a collision-limit estimate on ωB97M(2)//PBE0-D3(BJ) run on gas-phase reaction ScCl2I → ScCl2 + I (remark: not checked against measurements) finished: log10(k∞,max/s⁻¹) at 200 °C = -22.4, log10(k∞,max/s⁻¹) at 300 °C = -15.7, log10(k∞,max/s⁻¹) at 400 °C = -10.9
r2SCAN+rVV10 run on MgF2 (110), reaction Mg(NMe2)* + F* + HNMe2(g) → Mg(NMe2)2* + HF(g) at a top Mg atom (originally bonded to 5 F), lateral cell area of 1.58 nm² (remark: not checked against measurements; a state may be metastable) finished: reaction energy of the ligand's uptake = 2.85 eV
ωB97M-V/SMD//B3LYP-D4 with 12 explicit outer waters plus a DLPNO-CCSD(T) correction found without them run on the aqueous equilibrium C6H9N3O2 ⇌ C6H8N3O2⁻ + H⁺, ligand, in any protonation state: L-histidinate (remark: the method's mean absolute error on like measurements is 1.0 log units) finished: acid dissociation constant (pKa) at 25 °C = 10.5
RPBE on r2SCAN geometries run on aluminum interstitial in amorphous TiSi, initial guess: largest voids, structure relaxed, mean across sites (remark: not checked against measurements; a learned potential made the glass) finished: incorporation energy with respect to bulk Al = 0.54 eV
harmonic transition-state theory on r2SCAN+rVV10//rev-vdW-DF2 run on elementary step CH3C(C)NCCHN* → CH3C(C)NC* + HCN* on CoAl(110) with mixed Al/Co termination (remark: the same calculation in rev-vdW-DF2 missed its lab check on barriers; the energy of spin polarization is rev-vdW-DF2's; the slab's lower magnetic state isn't used) finished: log10 of the forward rate constant in s⁻¹ at 200 °C = 0.8, log10 of the forward rate constant in s⁻¹ at 300 °C = 3.1, log10 of the forward rate constant in s⁻¹ at 400 °C = 4.7
optB88-vdW//rev-vdW-DF2 run on *TiBr4 + *AlI3 → *AlBrI3 + *TiBr3 on Al-terminated Al3Ti(110) (remark: this method puts whole depositions too far uphill; the program warned about an electronic state) finished: ΔE_rxn (species adsorbed separately) = 0.96 eV
DFT-LDA run on layered hexagonal Al0.67Sc0.33N (layers constrained to be planar) doped with 18.8% Zn on the cation sublattice and charge-compensated by 6.25% vacancies on the N sublattice, unstressed, disorder represented by a single Al23Sc16Zn9N45 quasirandom cell (remark: not checked against measurements) finished: a-axis length = 3.454 Å, c-axis lattice constant = 4.242 Å
optB88-vdW//rev-vdW-DF2 run on the reaction SiCl3* → SiCl2* + Cl* on Si-terminated ZrSi2(021) (axes c < a < b) (remark: not checked against measurements) finished: ΔE_rxn (species adsorbed separately) = -0.58 eV
r2SCAN+rVV10//rev-vdW-DF2 run on reaction Ru(cymene)(chd)* → Ru(cyclo[C(C(CH3)2)CHCHC(CH3)CHCH])(chd)* + H* on Ru(0001) precovered with 5.0 H per nm², 1.59 nm² cell, chd: 1,3-cyclohexadiene, cymene: p-cymene (remark: the same calculation in rev-vdW-DF2 missed its lab check on clean surfaces' barriers; the search may have missed a lower arrangement of the layer; any barrier to entering the layer is left out) finished: apparent activation energy relative to the gas-phase reactant = -1.91 eV
r2SCAN+rVV10 run on Pca2₁ Hf0.5Zr0.5O2 with 6.25% Y on cation sites, compensated by vacancies on 1.56% of O sites, (001) film, +3% biaxial strain, Hf15Zr15Y2O63 SQS cell, single domain, axis 1 = long axis, axis 3 ∥ P (fluorite reference) (remark: not checked against measurements) finished: piezoelectric modulus e33 = -2.38 C/m2, piezoelectric modulus e31 = -3.72 C/m2, piezoelectric modulus e32 = -2.27 C/m2, piezoelectric modulus e15 = -0.71 C/m2, piezoelectric modulus e24 = 0.30 C/m2
DFT-LDA run on anatase cell of 8 TiO2 units with 1 Ga and 1 Ta occupying Ti positions, most stable ordering identified (P-42m), optimized at zero stress, undistorted anatase axes labeled so that a ≤ b (remark: not checked against measurements) finished: unit-cell dimension a = 3.745 Å, lattice parameter b = 3.745 Å, c lattice parameter = 9.635 Å, volume per formula unit = 33.78 Å^3
r2SCAN on HSE06 geometries run on monoclinic HfO2 (P21/c), Al on Hf's site next to interstitial H, charge -1, spin 1/2, about C1 symmetry, nucleus: Hf with 7 O at 2.07 to 2.23 Å, 3.26 Å from the atom with the most spin (remark: this charge is never the stable one) finished: net unpaired spin inside the atomic Voronoi polyhedron = 0.137 electrons
DD-PBE0 run on F_O in a-InGaZnO4, at an O site originally bonded to Ga at 1.92 Å, Zn at 2.00 Å, Ga at 2.11 Å, In at 2.25 Å, Fermi level at the conduction band minimum, against ½F2 and ½O2 (remark: a learned potential made the glass; not checked against measurements; one site in one model) finished: defect formation energy, q = +1 = -0.49 eV, defect formation energy, q = -1 = 0.21 eV
PBE0-D3(BJ)//ωB97X-D3(BJ) run on gas-phase dissociative electron attachment e⁻ + TaCl4(OSiMe3) → TaCl3(OSiMe3) + Cl⁻ (remark: not checked against measurements) finished: thermochemical threshold Eth(0 K) = 0.48 eV
ωB97M-V/C-PCM//B3LYP-D4 run on aqueous-phase hydrolysis of the Si-O linkage by H3O⁺ in the Si(OH)F2-OSi(OH)3 cluster representing SiO2, associative pathway, 3 additional explicit waters, etchant concentration 1 mol/L (remark: this method missed its lab check; the change with temperature is unreliable; probably too high, as the hydronium must stay beside the bond) finished: log10 of the pseudo-first-order Eyring rate constant per bond in s⁻¹ at 80 °C and 1 mol/L etchant = -1.1, log10 of the pseudo-first-order Eyring rate constant per bond in s⁻¹ at 160 °C and 1 mol/L etchant = -0.5
scalar-relativistic r2SCAN run on isolated neutral H–H atom pair, lowest state found, head-on (180° c.m. scattering), c.m. energies (remark: not checked against measurements) finished: distance of closest approach at 1 eV = 0.3918 Å, distance of closest approach at 3 eV = 0.3585 Å, distance of closest approach at 10 eV = 0.2852 Å, distance of closest approach at 30 eV = 0.192 Å, distance of closest approach at 100 eV = 0.0964 Å
r2SCAN+rVV10//rev-vdW-DF2 run on reaction Co(acac)3* + H* → Co(acac)2* + Hacac* on Si-terminated CoSi2(111), Hacac: acetylacetone (enol), acac: acetylacetonate (remark: the same calculation in rev-vdW-DF2 missed its lab check; the path may rise further; only an estimate, as no saddle converged) finished: reaction barrier referenced to the separately adsorbed reactants = 1.11 eV
B2GP-PLYP-D3(BJ)//ωB97X-D3(BJ) run on gaseous SFBr, name: bromofluorosulfur finished: adiabatic ionisation energy = 9.42 eV
ωB97X-D3(BJ) run on gaseous SiHFClBr⁻, doublet, anion of: bromochlorofluorosilane finished: bromine–silicon–hydrogen angle = 95 °, chlorine–silicon–fluorine angle = 96 °, chlorine–silicon–hydrogen angle = 96 °, fluorine–silicon–hydrogen angle = 106 °
scalar-relativistic LDA run on isolated H⁰–Rh⁰ atom pair, lowest state found, head-on (180° c.m. scattering), c.m. energies (remark: not checked against measurements) finished: distance of closest approach at 1000 eV = 0.1903 Å, distance of closest approach at 3000 eV = 0.1021 Å
scalar-relativistic Hartree-Fock run on isolated B⁰–Nb⁰ atom pair, state: lowest found, energy reference: free atoms (remark: not checked against measurements) finished: interatomic potential energy U(r) at r = 0.9 Å = 60.55 eV, interatomic potential energy U(r) at r = 1 Å = 37.11 eV, interatomic potential energy U(r) at r = 1.1 Å = 22.61 eV, interatomic potential energy U(r) at r = 1.2 Å = 13.75 eV, interatomic potential energy U(r) at r = 1.3 Å = 8.385 eV, interatomic potential energy U(r) at r = 1.4 Å = 5.062 eV
HSE06 (relaxed in HSE06) + transition-state theory with r2SCAN prefactors run on interstitial H in amorphous In-Ga-Zn oxide (In:Ga:Zn = 1:3:6), mean over sites (remark: a learned potential made the glass; not checked against measurements; only 15 of 32 sites gave a value; a larger cell would probably lower r2SCAN's barrier at most sites) finished: log10 hopping rate [s⁻¹], metal-bound H to OH, lowest-Ea hop, charge state -1, 100 °C = -2.2, log10 hopping rate [s⁻¹], metal-bound H to OH, lowest-Ea hop, charge state -1, 250 °C = 2.1, log10 hopping rate [s⁻¹], metal-bound H to OH, lowest-Ea hop, charge state -1, 400 °C = 4.6
LAK on r2SCAN geometries run on Cl-doped β-Ga2O3 (C2/m, 2.78% of O sites substituted, 1.6×10²¹ cm⁻³), charge-neutral periodic doping, site bonded to 3 gallium atoms (1 tetrahedral), cell fixed to the undoped r2SCAN lattice, dopant site symmetry m, no spin-orbit interaction (remark: not checked against measurements) finished: calculated Eg (undoped host) = 3.243 eV
r2SCAN+rVV10 run on TiO2/SnO2 superlattice (anatase structure, (001) orientation), alternating 1 and 1 cation planes, zero stress (remark: not checked against measurements) finished: energy relative to 0.5 anatase TiO2 + 0.5 rutile SnO2 = 276.1 meV per formula unit
r2SCAN on r2SCAN+rVV10 geometries run on clean Rh(111), N atom (bonded to N, and to Rh of the surface) of intact adsorbed N2, surface coverage 1.01 nm⁻² finished: ground-state Bader charge of N = -0.54 e, N Bader charge (core-hole state, incl. hole charge) = -0.78 e, Bader electrons gained by the adsorbate upon core-hole creation (overestimates the charge transfer) = 0.90
ωB97M-V//ωB97X-D3(BJ) run on the gas-phase dissociation TiCpF⁻ → TiCp + F⁻ (remark: not checked against measurements; a ground state's spin is unsure) finished: dissociation energy at 0 K = 3.70 eV
RPBE run on carbon at the Σ5 (210)[001] symmetric tilt grain boundary in fcc copper, solute coverage of one atom per 0.86 nm² (remark: the same calculation in r2SCAN missed its lab check) finished: lowest segregation energy, referenced to an interstitial site in bulk Cu (negative values favour segregation) = -0.53 eV
DFT (PBEsol) run on perovskite SrTiO3 with 1 Al for Ti and 1 F for O in 8 formula units, lowest arrangement found, stress-free, space group P1, pseudocubic axes a ≤ b ≤ c, single domain at 0 K and fixed strain (remark: the same calculation in r2SCAN+rVV10 missed its lab check; a very soft mode makes the permittivity uncertain along one axis; the cell is polar, so this may be a frozen ferroelectric's response; its symmetry isn't settled; omits the quantum motion that keeps real SrTiO3 non-polar) finished: average static dielectric constant = 202, static dielectric tensor component εaa = 253, static relative permittivity along the b axis = 242, static permittivity εc = 113
ωB97M-V/C-PCM//B3LYP-D4 run on aqueous-phase silicon–nitrogen bond hydrolysis assisted by H3PO4 in silicon nitride modeled as the Si(NH2)3-NHSiF3 cluster, associative pathway, 3 additional explicit waters, etchant concentration 1 mol/L (remark: this method missed its lab check; the change with temperature is unreliable; probably overstates the barrier, as another protonated group would leave first; ωB97M-V's Si-N barriers are far below those from measured etch rates) finished: log10 of the pseudo-first-order Eyring rate constant per bond in s⁻¹ at 80 °C and 1 mol/L etchant = -6.1, log10 of the pseudo-first-order Eyring rate constant per bond in s⁻¹ at 160 °C and 1 mol/L etchant = -2.6
optB88-vdW//rev-vdW-DF2 run on surface step CHCHCCHCH* + O* → CHCHCCHC* + OH* on the (111) face of nickel (remark: not checked against measurements) finished: ΔE_rxn (species adsorbed separately) = 0.33 eV
optB88-vdW//r2SCAN+rVV10 run on amorphous SiO2 with 4.1 OH/nm², bis(ethylbenzene)molybdenum adsorbed, lateral cell area: 1.45 nm² (remark: not checked against measurements; one patch of a glass that a learned potential made; the slab has a lower form) finished: adsorption energy for molecular (undissociated) adsorption, negative if favorable = -1.46 eV
HSE06 (relaxed in HSE06) run on oxygen vacancy in amorphous In–Ga–O (In:Ga = 1:2), number of atoms: 180, sample index: 2, Fermi level: CBM, reference: ½O2 (remark: a learned potential made the glass; not checked against measurements) finished: lowest defect formation energy over all sites, charge state 0 = 2.45 eV